With r2SCAN with spin–orbit coupling, we obtain for p-type conduction in Na$_{3}$NpO$_{4}$(OH)$_{2}$ (Fdd2) (remark: The undoped crystal's own electrons and holes change the coefficient by 10 μV/K or more up to 10¹⁸ per cm³ at 900 K, and the second set's often at heavier doping and lower temperature too. Those values hang on the gap, and on giving electrons and holes the same relaxation time. r2SCAN usually makes a gap too narrow. HSE06 gives these bands a gap of 3.14 eV; The holes are so heavy that they may hop rather than move in bands, which the calculation assumes) a S (300 K, doping 1e+18 cm⁻³) of 691 μV/K, a S (300 K, doping 1e+19 cm⁻³) of 493 μV/K, a S (300 K, doping 1e+20 cm⁻³) of 296 μV/K and a S (300 K, doping 1e+21 cm⁻³) of 107 μV/K.